compound & symmetry & theory & result \\
\hline
ScAsSe & I4/mmm & DFT (r2SCAN) & Drude plasma frequency 4.57 eV; root-mean-square Fermi velocity 11.7 ×10⁵ m/s; bulk resistivity × electron mean free path 31.8 ×10⁻¹⁶ Ω m²; lowest plasma frequency ωp 0.62 eV; largest principal plasma frequency 5.58 eV; resistivity–mean free path product along the best axis 21.5 ×10⁻¹⁶ Ω m² \\
VMo2 & Cmcm & DFT (r2SCAN) & Drude plasma frequency 6.27 eV; root-mean-square Fermi velocity 6.77 ×10⁵ m/s; bulk resistivity × electron mean free path 9.23 ×10⁻¹⁶ Ω m²; lowest plasma frequency ωp 5.71 eV; largest principal plasma frequency 6.58 eV; resistivity–mean free path product along the best axis 8.40 ×10⁻¹⁶ Ω m² \\
Hf2CrPd & P4/mmm & DFT (r2SCAN) & Drude plasma frequency 4.67 eV; root-mean-square Fermi velocity 4.69 ×10⁵ m/s; bulk resistivity × electron mean free path 11.2 ×10⁻¹⁶ Ω m²; lowest plasma frequency ωp 4.59 eV; largest principal plasma frequency 4.82 eV; resistivity–mean free path product along the best axis 10.9 ×10⁻¹⁶ Ω m² \\
Ti2CoNiRh2Al2 & P-4m2 & DFT (r2SCAN) & Drude plasma frequency 3.51 eV; root-mean-square Fermi velocity 3.43 ×10⁵ m/s; bulk resistivity × electron mean free path 14.1 ×10⁻¹⁶ Ω m²; lowest plasma frequency ωp 3.50 eV; largest principal plasma frequency 3.54 eV; resistivity–mean free path product along the best axis 14.0 ×10⁻¹⁶ Ω m² \\
La2CuTe4 & P21/m & r²SCAN+rVV10 & Drude plasma frequency 3.10 eV; root-mean-square Fermi velocity 10.3 ×10⁵ m/s; bulk resistivity × electron mean free path 56.1 ×10⁻¹⁶ Ω m²; lowest plasma frequency ωp 0.66 eV; largest principal plasma frequency 5.27 eV; resistivity–mean free path product along the best axis 20.4 ×10⁻¹⁶ Ω m² \\
Ba2BiTe & Cmcm & r²SCAN+rVV10 & Drude plasma frequency 0.56 eV; root-mean-square Fermi velocity 2.64 ×10⁵ m/s; bulk resistivity × electron mean free path 481 ×10⁻¹⁶ Ω m²; lowest plasma frequency ωp 0.25 eV; largest principal plasma frequency 0.73 eV; resistivity–mean free path product along the best axis 357 ×10⁻¹⁶ Ω m² \\
AgPtO3 & Fd-3m & DFT (r2SCAN) & Drude plasma frequency 1.52 eV; root-mean-square Fermi velocity 1.38 ×10⁵ m/s; bulk resistivity × electron mean free path 34.9 ×10⁻¹⁶ Ω m²; spin polarization of the current -100 % \\
NbB & Pnma & DFT (r2SCAN) & Drude plasma frequency 4.10 eV; root-mean-square Fermi velocity 6.02 ×10⁵ m/s; bulk resistivity × electron mean free path 18.6 ×10⁻¹⁶ Ω m²; lowest plasma frequency ωp 3.64 eV; largest principal plasma frequency 4.58 eV; resistivity–mean free path product along the best axis 15.9 ×10⁻¹⁶ Ω m² \\
Cs3Ag2CaBr9 & P-3m1 & r²SCAN+rVV10 & Drude plasma frequency 1.01 eV; root-mean-square Fermi velocity 2.34 ×10⁵ m/s; bulk resistivity × electron mean free path 122 ×10⁻¹⁶ Ω m²; lowest plasma frequency ωp 0.66 eV; largest principal plasma frequency 1.14 eV; resistivity–mean free path product along the best axis 98.2 ×10⁻¹⁶ Ω m² \\
Y2Pt3Si5 & Ibam & DFT (r2SCAN) & Drude plasma frequency 2.88 eV; root-mean-square Fermi velocity 4.75 ×10⁵ m/s; bulk resistivity × electron mean free path 30.5 ×10⁻¹⁶ Ω m²; lowest plasma frequency ωp 2.08 eV; largest principal plasma frequency 3.22 eV; resistivity–mean free path product along the best axis 24.6 ×10⁻¹⁶ Ω m² \\
Ti5MoIn2 & I4/mmm & DFT (r2SCAN) & Drude plasma frequency 1.92 eV; root-mean-square Fermi velocity 2.12 ×10⁵ m/s; bulk resistivity × electron mean free path 31.5 ×10⁻¹⁶ Ω m²; lowest plasma frequency ωp 1.82 eV; largest principal plasma frequency 2.10 eV; resistivity–mean free path product along the best axis 23.9 ×10⁻¹⁶ Ω m² \\
Y3Ni4Sn2 & C2/m & DFT (r2SCAN) & Drude plasma frequency 3.03 eV; root-mean-square Fermi velocity 3.59 ×10⁵ m/s; bulk resistivity × electron mean free path 21.3 ×10⁻¹⁶ Ω m²; lowest plasma frequency ωp 2.43 eV; largest principal plasma frequency 3.90 eV; resistivity–mean free path product along the best axis 14.5 ×10⁻¹⁶ Ω m² \\
La4ScZn5 & P4/mmm & DFT (r2SCAN) & Drude plasma frequency 3.19 eV; root-mean-square Fermi velocity 3.09 ×10⁵ m/s; bulk resistivity × electron mean free path 18.1 ×10⁻¹⁶ Ω m²; lowest plasma frequency ωp 1.68 eV; largest principal plasma frequency 3.73 eV; resistivity–mean free path product along the best axis 13.7 ×10⁻¹⁶ Ω m² \\
K8Rh3O8 & C2/m & DFT (r2SCAN) & Drude plasma frequency 0.45 eV; root-mean-square Fermi velocity 0.48 ×10⁵ m/s; bulk resistivity × electron mean free path 123 ×10⁻¹⁶ Ω m²; lowest plasma frequency ωp 0.07 eV; largest principal plasma frequency 0.76 eV; resistivity–mean free path product along the best axis 44.8 ×10⁻¹⁶ Ω m² \\
Zr3Rh5 & Cmmm & DFT (r2SCAN) & Drude plasma frequency 3.32 eV; root-mean-square Fermi velocity 4.24 ×10⁵ m/s; bulk resistivity × electron mean free path 20.4 ×10⁻¹⁶ Ω m²; lowest plasma frequency ωp 2.93 eV; largest principal plasma frequency 3.57 eV; resistivity–mean free path product along the best axis 18.5 ×10⁻¹⁶ Ω m² \\
Hf2RhAu & P4/mmm & DFT (r2SCAN) & Drude plasma frequency 5.70 eV; root-mean-square Fermi velocity 5.50 ×10⁵ m/s; bulk resistivity × electron mean free path 8.53 ×10⁻¹⁶ Ω m²; lowest plasma frequency ωp 3.89 eV; largest principal plasma frequency 6.42 eV; resistivity–mean free path product along the best axis 6.83 ×10⁻¹⁶ Ω m² \\
Y3Ni7B2 & R-3m & DFT (r2SCAN) & Drude plasma frequency 3.01 eV; root-mean-square Fermi velocity 2.76 ×10⁵ m/s; bulk resistivity × electron mean free path 16.4 ×10⁻¹⁶ Ω m²; lowest plasma frequency ωp 2.74 eV; largest principal plasma frequency 3.50 eV; resistivity–mean free path product along the best axis 13.4 ×10⁻¹⁶ Ω m² \\
Ta2PtS7 & C2/m & r²SCAN+rVV10 & Drude plasma frequency 0.57 eV; root-mean-square Fermi velocity 1.65 ×10⁵ m/s; bulk resistivity × electron mean free path 270 ×10⁻¹⁶ Ω m²; lowest plasma frequency ωp 0.30 eV; largest principal plasma frequency 0.73 eV; resistivity–mean free path product along the best axis 175 ×10⁻¹⁶ Ω m² \\
Am7O12 & R-3 & DFT (r2SCAN) & Drude plasma frequency 0.57 eV; root-mean-square Fermi velocity 0.78 ×10⁵ m/s; bulk resistivity × electron mean free path 124 ×10⁻¹⁶ Ω m²; lowest plasma frequency ωp 0.52 eV; largest principal plasma frequency 0.67 eV; resistivity–mean free path product along the best axis 97.9 ×10⁻¹⁶ Ω m² \\
Sc3Mg2Ag4 & P-3m1 & DFT (r2SCAN) & Drude plasma frequency 3.34 eV; root-mean-square Fermi velocity 3.29 ×10⁵ m/s; bulk resistivity × electron mean free path 15.9 ×10⁻¹⁶ Ω m²; lowest plasma frequency ωp 3.31 eV; largest principal plasma frequency 3.41 eV; resistivity–mean free path product along the best axis 15.9 ×10⁻¹⁶ Ω m² \\
NbNi2Rh6 & C2/m & DFT (r2SCAN) & Drude plasma frequency 3.78 eV; root-mean-square Fermi velocity 2.56 ×10⁵ m/s; bulk resistivity × electron mean free path 9.72 ×10⁻¹⁶ Ω m²; lowest plasma frequency ωp 3.52 eV; largest principal plasma frequency 4.11 eV; resistivity–mean free path product along the best axis 8.22 ×10⁻¹⁶ Ω m² \\
Ti6MnAl2 & P-62m & DFT (r2SCAN) & Drude plasma frequency 1.24 eV; root-mean-square Fermi velocity 1.08 ×10⁵ m/s; bulk resistivity × electron mean free path 37.5 ×10⁻¹⁶ Ω m²; lowest plasma frequency ωp 1.14 eV; largest principal plasma frequency 1.42 eV; resistivity–mean free path product along the best axis 30.0 ×10⁻¹⁶ Ω m² \\
La2AgAu4Si3 & P-4m2 & DFT (r2SCAN) & Drude plasma frequency 4.15 eV; root-mean-square Fermi velocity 5.10 ×10⁵ m/s; bulk resistivity × electron mean free path 18.6 ×10⁻¹⁶ Ω m²; lowest plasma frequency ωp 3.51 eV; largest principal plasma frequency 4.44 eV; resistivity–mean free path product along the best axis 16.4 ×10⁻¹⁶ Ω m² \\
Zr4PN3 & P63/mmc & DFT (r2SCAN) & Drude plasma frequency 2.84 eV; root-mean-square Fermi velocity 4.76 ×10⁵ m/s; bulk resistivity × electron mean free path 31.0 ×10⁻¹⁶ Ω m²; lowest plasma frequency ωp 2.80 eV; largest principal plasma frequency 2.86 eV; resistivity–mean free path product along the best axis 29.7 ×10⁻¹⁶ Ω m² \\